Q: What does AM05 give for Ca2In3Cu2 (C2/m, No. 12)?
A: The density of states within about 0.2 eV of the Fermi level is 0.445 states/eV per atom.

Q: What does HSE06 give for Ti4C2PSe (P-6m2, No. 187)?
A: The lowest optical phonon at the zone centre (negative if imaginary) is 153.5 cm⁻¹.

Q: What does PBEsol give for VAg3 (Pm-3m, No. 221)?
A: The magnetic moment is 0.86 μB/atom.

Task: estimate the HSE06+D3 result for C2H9N4O4Bi (Cc, No. 9).
Answer: mean distance from the Bi site to its 4 nearest neighbours 2.216 Å

Q: What does PBEsol give for CeRu2As2 (I4/mmm, No. 139) (+1% (001) biaxial strain)?
A: The strain normal to the (001) plane is -0.931 %.

Q: What does AM05 give for Y3HfO (Pm-3m, No. 221)?
A: The volume is 21.6 Å³/atom.

Task: estimate the PBEsol result for Ni7Si (P-6m2, No. 187).
Answer: density 8.777 g/cm³, mean distance to the nearest neighbour 2.440 Å, lattice constant a 4.895 Å, lattice constant c 4.002 Å and mean distance from the Si site to its 12 nearest neighbours 2.449 Å

Task: estimate the MACE-MPA-0 (machine-learned potential) result for Co7Ag (P-6m2, No. 187) (+2.4% axial strain along [11-20] at fixed cross-section).
Answer: energy relative to the unstrained cell 5.462 meV/atom and uniaxial stress, positive in tension 5.935 GPa

Task: estimate the PBEsol result for TiCrNb2C4 (C2/m, No. 12).
Answer: magnetic moment 0.19 μB/atom

Q: What does r2SCAN give for Pt3Pd2Cu (P-3m1) (at 6 GPa)?
A: The volume is 14.3 Å³/atom.

Task: estimate the PET-MAD-S 1.6+D3(BJ) (machine-learned potential) result for Sc2H2IBr3 (P3m1, No. 156).
Answer: bulk modulus 35 GPa

Q: What does HSE06 give for Mg2CdZnTe4 (Cm, No. 8) (-1.5% axial strain along [001] at fixed cross-section)?
A: The mean distance to the nearest neighbour is 2.723 Å, the shortest distance from Te to its first shell of neighbours is 2.667 Å and the longest distance from Te to its first shell of neighbours is 2.829 Å.

Task: estimate the PBEsol result for Ga4Al2AsSb5 (C2, No. 5) (-1% (001) biaxial strain).
Answer: hole mass (harmonic mean over directions) 0.092 m_e, energy relative to the unstrained cell 1.979 meV/atom and mean in-plane stress, positive in tension -1.059 GPa

Task: estimate the HSE06 result for Rb2TeCl4Br2 (I4/mmm).
Answer: calculated smallest direct gap 3.325 eV and hole mass (harmonic mean over directions) 1.364 m_e

Q: What does r2SCAN+D3(BJ) give for TiPt2S2Se4 (Cm, No. 8) (shear strain of +4.5% between the [100] and [010] directions)?
A: The energy relative to the unstrained cell is 6.022 meV/atom and the shear stress is 2.042 GPa.

Q: What does PBEsol give for Ba2GeSe4 (P21/m)?
A: The formation energy is -1.37 eV/atom.